1. MnMgGe2O6 (010) surface (space group C2/c, monoclinic), terminated by MgO2 over MnGe2O2, from the bulk band edges: r2SCAN+U ionization potential 5.7 eV
2. Cu2BiO4 (211) surface (space group I41/a, tetragonal), terminated by Cu over O, from the bulk band edges: r2SCAN ionization potential 5.4 eV
3. Ca2P2S6 (011) surface (space group P21/c, monoclinic), terminated by CaS over 4 S, from the bulk band edges: HSE06 ionization potential 6.5 eV
4. ordered BeSnAs1.5P0.5 (11-1) surface (space group C2, monoclinic), terminated by As over Sn, from the bulk band edges: HSE06 ionization potential 5.4 eV